First-principles data

When GaAl2Sb3 [Cmc21] is calculated with LDA (remark: doubtful: it includes the strain energy of another functional's geometry), the E<sub>form</sub> is -0.14 eV atom⁻¹.
We ran HSE on rhombohedral Sc-Ni-Pt compound Sc<sub>2</sub>Ni<sub>3</sub>Pt [R-3m] and found that its E<sub>form</sub> is -0.68 eV atom⁻¹.